First-principles data

- InNi4Ac (#65): r2SCAN E_form -0.21 eV per atom
- Cd2HgPd (#225): r2SCAN E_form -0.17 eV per atom
- OsWSi3 (#107): r2SCAN E_form -0.16 eV per atom
- Ni2ZrEr2 (#148): r2SCAN E_form -0.34 eV per atom
- PaPrO4 (#123): r2SCAN E_form -3.92 eV per atom
- NbYCa2O6 (#146): r2SCAN E_form -3.39 eV per atom
- SnHgCl6 (#148): r2SCAN+rVV10 E_form -1.03 eV per atom
- mercury(II) telluride (#216): PBE E_form -0.17 eV per atom [experiment: formation enthalpy = -33.9 kJ/mol (298 K)]
- hexagonal perovskite Nb4Ba5O15: r2SCAN E_form -3.21 eV per atom
- PtYLu2 (#62): r2SCAN E_form -0.77 eV per atom
- La3AsS3 (#62): r2SCAN+rVV10 E_form -2.25 eV per atom
- PbTaF9 (C2/c): optB86b-vdW E_form -2.65 eV per atom
- Al3Ba3Si (#44): r2SCAN E_form -0.33 eV per atom
- AuBi2Te5 (#166): r2SCAN+rVV10 E_form -0.11 eV per atom
- Ir3Mn2Re (#123): r2SCAN E_form -0.30 eV per atom
- SrPd3S4 (Pm-3n): r2SCAN+rVV10 E_form -0.93 eV per atom
- Ir4Ba3Sb4 (#217): PBEsol E_form -0.47 eV per atom
- InPtThGe2 (#107): r2SCAN+rVV10 E_form -0.56 eV per atom
- ordered Ba0.5Sr0.5ZrO3 (#225): r2SCAN+rVV10 E_form -3.63 eV per atom
- GaRhSr (#129): r2SCAN+rVV10 E_form -0.68 eV per atom
- Mo6Zr2La (#164): PBE E_form 0.04 eV per atom
- enargite-type copper(I) tetrathiophosphate: r2SCAN+rVV10 E_form -0.38 eV per atom
- BeIr2Si (#225): r2SCAN E_form -0.69 eV per atom
- EuSi2S2 (#164): r2SCAN E_form -1.10 eV per atom